Calculated properties

Calculations on ZrSnSSe3 [P3m1] ((0001) in-plane biaxial strain of +2%) with CHGNet 0.3.0+D3(BJ) (machine-learned potential) yield a volume of 24.2 Å³/atom.

With DFT (PBEsol), we obtain for Ti2NiZn [P4/mmm] (fixed Mn2NiZn cell) a density of states within about 0.2 eV of the Fermi level of 1.069 states/eV per atom and a mean Fermi velocity of 2.334 10⁵ m/s.

Calculations on TiO2 [P4_2/nmc] with DFT (PBEsol) (remark: doubtful) yield a hole mass (harmonic mean over directions) of 1.139 m_e. Measurements on TiO2 (anatase, I41/amd) find a hole mass of 0.8 m_e.

With EAM (force field), we obtain for L10 AuCu ((001) in-plane biaxial strain of -0.5%) (remark: without LO-TO splitting) a top optical phonon of 214 cm-1.

With DFT (PBEsol), we obtain for CdCrSe2 [R3m] (-1% uniaxial strain along [11-20]) a lattice constant a of 4.155 Å, a lattice constant c of 20.67 Å, a density of 5.233 g/cm³, a mean distance to the nearest neighbour of 2.515 Å, a shortest distance from Cd to its first shell of neighbours of 2.610 Å and a longest distance from Cd to its first shell of neighbours of 2.641 Å.

With DFT (PBE), we obtain for LiCrRu2 [Fm-3m] (+1% biaxial (001) strain at constant perpendicular cell length) (remark: without LO-TO splitting) a top optical phonon of 489 cm-1.

With DFT-LDA, we obtain for VTaO2Se2 [Cmmm] a density of states within about 0.4 eV of the Fermi level of 0.579 states/eV per atom and a largest spin moment on one atom of 0.954 μB.

With DFT-LDA, we obtain for WRuN [P4/nmm] (-1.2% uniaxial strain parallel to [100]) a density of states within about 0.2 eV of the Fermi level of 0.713 states/eV per atom.